Simulation summary

- AuScHg2 [Fm-3m]: PBE calculated VBM–CBM gap 0.00 eV
- Ta<sub>3</sub>V<sub>8</sub>W [No. 160], +1.2% biaxial strain in the (0001) plane: PBE calculated VBM–CBM gap 0.00 eV
- Ge [Fm-3m], at 1.5 GPa: PBE calculated VBM–CBM gap 0.00 eV
- Zn<sub>2</sub>PBr [No. 156]: LDA calculated VBM–CBM gap 0.00 eV
- CuSbTe<sub>2</sub> (copper antimony ditelluride) [No. 31]: PBE+D3(BJ) calculated VBM–CBM gap 0.00 eV
- Sr<sub>2</sub>HfZrO<sub>6</sub> [No. 225], at 3 GPa: r2SCAN (remark: doubtful) calculated VBM–CBM gap 4.11 eV
- MoSeTe [No. 187]: HSE06 calculated VBM–CBM gap 0.74 eV
- MnFePtNi<sub>9</sub> [No. 99], +4.5% shear strain between [001] and [110]: PBEsol calculated VBM–CBM gap 0.00 eV